First-principles data

Crystal  Symmetry  System  Method  Distance from Ag to its nearest atom (at the core) [Å]  Löwdin charge of Ag (at the core) [e]  Distance of its best site from the core's centre [Å]  Excess Voronoi volume of its best site in the clean core [%]
Pt  Fm-3m  Ag on Pt's site at the 1/2⟨110⟩ 60° dislocation, Burgers vector 1/2⟨110⟩, line along ⟨110⟩, glide plane (111), one defect per 8.3 Å of line  GGA-PBEsol  2.72  0.43  2.5  7.4